First-principles data

Calculations on Sc substituting for Mg in MgMoN2 in P63/mmc (1 in 8) with DFT-PBEsol (remark: doubtful: the moment doesn't fit the electron count, so bands are partly filled on this k-mesh) yield a net spin magnetization integrated over the cell of 0.626 μB and a max. atomic spin moment ms of 0.067 μB.
Calculations on Ca_Ti in ramsdellite titanium dioxide (6.25% Ca doping) with DD-PBE0 (remark: doubtful) yield a net spin magnetization integrated over the cell of 2 μB.
Calculations on neutral S_Ag in silver iron sulfide (AgFeS2) in I-42d, tetragonal (40 atoms/cell) with DFT-r2SCAN yield a net spin magnetization integrated over the cell of 1 μB and a max. atomic spin moment ms of 3.468 μB.
With TASK, we obtain for a neutral Cr vacancy in Rb3CrH6 in Fm-3m (40-atom cell) a net spin magnetization integrated over the cell of 10 μB and a max. atomic spin moment ms of 3.102 μB.
With DFT-HSE06, we obtain for neutral V_Co in intermetallic CoPtNi2 in I-4m2, tetragonal (32 atoms/cell) a net spin magnetization integrated over the cell of 33.58 μB and a max. atomic spin moment ms of 2.375 μB.
Calculations on Sc substituting for Sr (site 2 of 2) in NaSr2TlCl6 in R3 (1 in 8) with vdW-DF-C09 yield a net spin magnetization integrated over the cell of 1 μB and a max. atomic spin moment ms of 0.746 μB.
Calculations on neutral V_Tl (site 1 of 2) in Tl6SI4 in P4/mnc, tetragonal (44 atoms/cell) with r2SCAN+rVV10 (remark: doubtful) yield a net spin magnetization integrated over the cell of 0.500 μB and a max. atomic spin moment ms of 0.146 μB.
Calculations on neutral Vac_V in SrGeV2O8 in P-3, trigonal (36 atoms/cell) with MS1 yield a net spin magnetization integrated over the cell of 0.999 μB and a max. atomic spin moment ms of 0.519 μB.